DFT results

According to DFT-PBEsol, the (1 0 0) surface of tetragonal hafnium dioxide (HfO$_2$) [#137] (film thickness 8.9 Å) has a distance between the film's outermost nuclei of 7.243 Å.